Compound, Symmetry, Method, Remark, Highest optical phonon frequency at Γ [cm⁻¹]
Ca2Nb2O7, Pna21, r²SCAN, without LO-TO splitting, 891